Simulation summary

Ba2IrNiO6 (space group I4/mmm), lattice parameters set to Sr2IrNiO6 values
functional: r²SCAN
remark: without LO-TO splitting
highest-frequency Γ mode without LO–TO splitting: 772 cm-1

L10 NiFe (space group P4/mmm), +0.5% biaxial strain in the (110) plane
functional: SevenNet-l3i5 (machine-learned potential)
remark: without LO-TO splitting
highest-frequency Γ mode without LO–TO splitting: 232 cm-1

spinel CdAl2O4 (space group Fd-3m)
functional: LDA
calculated minimum direct energy gap: 2.792 eV

V4CrNi (space group P4/mmm)
functional: HSE06
density of states within about 0.2 eV of the Fermi energy: 0.800 states/eV per atom

Mg2In2S2Se3 (space group P-3m1)
functional: DD-RSH-CAM
calculated minimum direct energy gap: 2.051 eV

Pb4CdS3Se2 (space group I4mm)
functional: LDA
ΔHf: -0.55 eV per atom

LaMn2GeSi (space group I4mm)
functional: vdW-DF
ΔHf: -0.44 eV per atom

BaYCu2Ge2 (space group P-3m1)
functional: PBEsol
density of states within about 0.2 eV of the Fermi energy: 0.426 states/eV per atom
polycrystalline shear modulus in the Voigt-Reuss-Hill approximation: 41.55 GPa
isotropic Young's modulus in the Voigt–Reuss–Hill (VRH) scheme: 103.8 GPa
c11: 150.1 GPa
c12: 28.63 GPa
c13: 44.51 GPa